{"compound": "Rh2AgZn3", "space_group": "#65", "system": "(010) slab, 12.7 Å film", "method": "r2SCAN meta-GGA", "surface formation energy [J m⁻²]": 1.77}
{"compound": "Ba2GaAsP", "space_group": "#59", "system": "(100) slab, 8.6 Å film", "method": "WC", "remark": "doubtful: it includes the strain energy of another functional's geometry", "surface formation energy [J m⁻²]": 0.43}
{"compound": "TaW2MoP4", "space_group": "#187", "system": "(11-20) slab, 6.5 Å film", "method": "r2SCAN+SOC", "remark": "doubtful: it includes the strain energy of another functional's geometry", "surface formation energy [J m⁻²]": 2.51}
{"compound": "Ni4Zn3Ge", "space_group": "#139", "system": "(100) slab, 7.7 Å film", "method": "HISS", "remark": "doubtful: it includes the strain energy of another functional's geometry", "surface formation energy [J m⁻²]": 1.51}
{"compound": "CsCuF3", "space_group": "P4/mbm", "system": "(100) surface, 9.7 Å film", "method": "DFT (PBEsol)", "remark": "doubtful", "surface formation energy [J m⁻²]": 0.23}
{"compound": "Hf3Zr2Ti2N7", "space_group": "#12", "system": "(100) slab, 9.8 Å film", "method": "DFT-LDA", "remark": "doubtful: it includes the strain energy of another functional's geometry", "surface formation energy [J m⁻²]": 2.35}
{"compound": "Cu3InSe4", "space_group": "I-42m", "system": "(100) surface, 5.6 Å film", "method": "DFT (PBEsol)", "surface formation energy [J m⁻²]": 0.77}
{"compound": "K2AgAuTe2", "space_group": "#187", "system": "(11-20) slab, 7.0 Å film", "method": "r2SCAN meta-GGA", "surface formation energy [J m⁻²]": 0.32}